Calculated properties

## monoclinic AgBiO2(010) surface [C2/m], film thickness 5.3 Å
HSE06 results
computed E_g (direct): 2.193 eV

## monoclinic Ga6TiW(010) surface [C2/m], film thickness 9.5 Å
PET-MAD-S 1.6 (machine-learned potential) results
surface energy: 1.47 J/m^2

## InGaS3 [R32], neutral S interstitial, 30-atom cell
optB88-vdW results
remark: doubtful
computed ε(lowest unoccupied) − ε(highest occupied): 0.020 eV

## B2 RhY [Pm-3m], neutral rhodium-on-yttrium antisite, 32-atom simulation cell
r²SCAN results
average displacement of first-nearest-neighbor atoms away from the defect site: 0.033 angstrom
maximum displacement of a host atom from its unrelaxed position: 0.207 angstrom